First-principles data

BLYP predicts that TiZr₂Si₂ (space group P4/mbm) has a heat of formation of -0.67 eV/atom.

GFN1-xTB (tight binding) gives germanium carbide (GeC) (space group P6̄m2) a cell volume per atom of 11.3 Å³/atom.

vdW-DF3-opt2 gives CdHgZn₄S₂Te₄ (space group C222) a hole effective mass (harmonic mean over directions) of 0.106 m0.

PBEsol predicts that SrRuCoAs₂ (space group I4̄m2) has a bulk elastic modulus of 89 GPa.

r2SCAN gives Y₂ZrN₃ (space group C2/m) a cell volume per atom of 13.6 Å³/atom.

SCAN+rVV10 gives In₅AlP₂As₄ (space group R3) a cell volume per atom of 26.1 Å³/atom.

SOGGA predicts that TiCu₃S₄ (space group P4̄3m) has a heat of formation of -0.63 eV/atom.

r2SCAN predicts that Lu₂ScZrP₄ (space group P2/m) has a density of electronic states g(E) within roughly 0.2 eV on either side of the Fermi level of 0.202 states/eV per atom.

PBEsol on HSE06 bands+SOC predicts that GaAlB₂N₄ (space group Amm2) ((001) biaxial strain, ε = -0.75%) has an isotropically averaged electron mobility μ_e at 300 K of 316.3 cm²/(V s), a 300 K electron mobility averaged within the strain plane of 209.3 cm²/(V s), an electron mobility perpendicular to the strained plane at 300 K of 530.3 cm²/(V s), a direction-averaged hole drift mobility at 300 K of 154.6 cm²/(V s), an average μ_h in the strain plane at 300 K of 179.5 cm²/(V s) and a mobility of holes along the normal to the strained plane at T = 300 K of 104.7 cm²/(V s).

MACE-MPA-0 (machine-learned potential) gives PtPbBiO₆ (space group P312) (remark: without LO-TO splitting) an ω_max(Γ) of 496 1/cm.

HSE06 predicts that La₂Rh₄NiPdB₂ (space group I4/mmm) has a lowest zone-centre optic mode frequency (negative when imaginary) of 64.77 1/cm.

HSE06 predicts that HfZrTi₂Ni₄Ge₄ (space group Pm) has a cell volume per atom of 15.6 Å³/atom.

r2SCAN-L predicts that TiHfCAs (space group P6₃mc) has a density of electronic states g(E) within roughly 0.2 eV on either side of the Fermi level of 0.593 states/eV per atom.

HSE06 predicts that Ba₄CuAuO₄Cl₂ (space group C2/m) has a heat of formation of -2.20 eV/atom.

MACE-MPA-0 (machine-learned potential) predicts that TaNb₂C (space group P6₃/mmc) (remark: without LO-TO splitting) has an ω_max(Γ) of 522 1/cm.

PBEsol predicts that CoNi₂Ga₃ (space group P4/mmm) (pressurized to 8 GPa) (remark: without LO-TO splitting) has an ω_max(Γ) of 258 1/cm.

r2SCAN gives GeSn₂ (space group P3m1) a heat of formation of 0.08 eV/atom.

PBEsol on HSE06 bands+SOC predicts that MgCdSnS3 (space group P3m1) has an isotropically averaged electron mobility μ_e at 300 K of 133.3 cm²/(V s), an electron mobility in the ab plane at 300 K of 118.9 cm²/(V s), a μ_e,∥c (300 K) of 162.3 cm²/(V s), a direction-averaged hole drift mobility at 300 K of 29.20 cm²/(V s), a hole mobility within the (001) plane at 300 K of 17.35 cm²/(V s) and an out-of-plane (c-axis) hole mobility at 300 K of 52.89 cm²/(V s).

PBEsol predicts that PdPtF₆ (space group R3̄) has a heat of formation of -1.20 eV/atom.

MS2 predicts that Al₃As₂Sb (space group P3m1) has a heat of formation of -0.43 eV/atom.

HSE06 gives CsRbK₂BeAs₂ (space group R3m) a heat of formation of -0.46 eV/atom.

PBEsol predicts that Ra₃BaO₄ (space group Cmmm) (remark: without LO-TO splitting) has an ω_max(Γ) of 373 1/cm.

MS2 predicts that VGaF₆ (space group R3̄) ((0001) biaxial strain, ε = +2.25%) has a computed energy gap of 1.43 eV.

PBEsol+DMFT predicts that CaNi₂Si₂N (space group I4/mmm) has a max. long-lived d moment (PM state) of 0.047 μB, a largest instantaneous d-shell magnetic moment of 0.969 μB and a quasiparticle mass enhancement of 1.119.